Simulation summary

| Compound | Space group | Method | K_0 [GPa] |
|---|---|---|---|
| rhombohedral Ba8Rh3Ag | R-3m, #166 | r2SCAN+rVV10 | 12 |
| monoclinic CrSiF6·4H2O | P21/c, #14 | r2SCAN+U+rVV10 | 29 |
| rhombohedral BiRuF6 | R-3, #148 | DFT (r2SCAN) | 22 |
| orthorhombic YNi5Si2 | Immm, #71 | DFT (r2SCAN) | 165 |
| hexagonal BaCo(CO3)F2 | P63, #173 | r2SCAN+U | 68 |
| rhombohedral BaHf4S8 | R-3m, #166 | r2SCAN+rVV10 | 45 |
| tetragonal La2Co3NiP4 | P-4m2, #115 | DFT (r2SCAN) | 143 |
| rhombohedral CaIn2As2 | R-3m, #166 | r2SCAN+rVV10 | 55 |
| Ba2CaPd3Bi4 | P-4m2 | r2SCAN+rVV10 | 58 |
| Na5LuMo4O16 | I41/a | DFT (r2SCAN) | 58 |
| tetragonal V7Pt | I4/mmm, #139 | DFT (r2SCAN) | 218 |
| BaAl2GeS6 | P1 | DFT (r2SCAN) | 36 |
| monoclinic HgVTeO6 | C2/c, #15 | DFT (r2SCAN) | 64 |
| Ta3SeI7 | P63mc | r2SCAN+rVV10 | 32 |
| monoclinic Sc3NiSi3 | C2/m, #12 | DFT (r2SCAN) | 119 |
| tetragonal Sc2MgRuC | P4/mmm, #123 | DFT (r2SCAN) | 126 |